Simulation summary

| Crystal | Case | Functional | Remark | Forward barrier E_a,fwd, referenced to the adsorbed reactant [eV] |
|---|---|---|---|---|
| reaction Ru(cod)(CO)3* → Ru(cyclo[CCH2CH2CHCHCH2CH2CH])(CO)3* + H* on Ru(0001) | cod: 1,5-cyclooctadiene | rev-vdW-DF2 | this method missed its lab check; a ligand is bound by another atom than usual | 0.36 |